Calculated properties

With AM05, we obtain for PtHgF6 in R-3, #148 (remark: doubtful: it includes the strain energy of another functional's geometry) an energy of formation of -1.31 eV/atom.
With rVV10, we obtain for C16H4Cl4P4 in P-1, #2 an energy of formation of 0.08 eV/atom.
Calculations on Rh4Cu6NiRu in P-1, #2 with PET-OMat-S (machine-learned potential) yield an energy of formation of 0.08 eV/atom.
With TM, we obtain for bismuth niobate in C2/c, #15 (remark: doubtful: it includes the strain energy of another functional's geometry) an energy of formation of -2.23 eV/atom.
With DFT (LDA), we obtain for Lu2Pt3PdGa2 in P3m1, #156 an energy of formation of -1.04 eV/atom.
Calculations on PtRh3Al in Imm2, #44 with DFT-HSE06 yield an energy of formation of -0.50 eV/atom.
With DFT (LDA), we obtain for TeO2Cl2 in Fdd2, #43 (remark: doubtful: it includes the strain energy of another functional's geometry) an energy of formation of -0.56 eV/atom.
Calculations on TaNb2MoC4 in Cm, #8 with PET-OMat-S (machine-learned potential) yield an energy of formation of -0.40 eV/atom.